## zinc-blende InP in F-43m, -1.5% biaxial strain in the (001) plane, other dimensions held
GW (G₀W₀@PBE) results
calculated lowest direct band-gap energy E_dir: 1.342 eV
experimental value: unstrained InP (zincblende, F-43m): band gap = 1.34 eV (298 K, direct)

## BeZnS₂ in P-4m2, -3.6% uniaxial strain along [001], other dimensions held
GGA-PBEsol results
me*: 0.59 m₀

## NaNbN₂ in R-3m
MACE-MPA-0 (machine-learned potential) results
average volume per atom: 12.4 Å3/atom

## B₂AlP₂As in P3m1
MACE-MPA-0 (machine-learned potential) results
remark: doubtful: it relaxed to a cell whose proportions differ from the given one's by over 8%
average volume per atom: 14.6 Å3/atom

## AgAuSn2 in P-3m1
GGA-PBEsol results
density of states within about 0.2 eV of the Fermi energy: 0.354 states/eV per atom
average Fermi velocity: 10.49 10⁵ m/s
isotropic shear modulus μ (Hill approximation): 21.80 GPa
Young's modulus E in the Hill approximation: 59.94 GPa
elastic stiffness coefficient c11: 100.9 GPa
elastic stiffness coefficient c12: 77.82 GPa

## InB₂N₂P in P3m1
PET-OMat-S (machine-learned potential) results
average volume per atom: 11.2 Å3/atom

## SrGaGeH in P3m1, +3% biaxial strain in the (0001) plane
PET-MAD-S 1.6 (machine-learned potential) results
strain energy: 12.86 meV/atom
average in-plane normal stress (+ tensile, − compressive): 3.343 GPa

## K in Im-3m, -2% uniaxial strain along [110]
GGA-PBE results
density of states within about 0.2 eV of the Fermi energy: 0.740 states/eV per atom
average Fermi velocity: 8.325 10⁵ m/s